First-principles data

According to r²SCAN+U, 8H-Ba2CrTaO6 has a shear modulus of 94.4 GPa, a Young's modulus of 235 GPa, a Poisson ratio of 0.24, a density of 7.43 g/cm³, a hydrostatic bulk modulus of 153 GPa and a universal anisotropy index of 0.01.

At the r²SCAN+U+rVV10 level, monoclinic NaFeCl5 (C2/c) shows an electron density of states mass of 6.2 m_e, an effective density of conduction states at 300 K of 3.8e+20 per cm³, a distance to the next conduction band of its spin of 0.00 eV, a hole mass of 3.9 m_e, a hole density of states mass of 6.3 m_e and an effective density of valence states at 300 K of 3.9e+20 per cm³.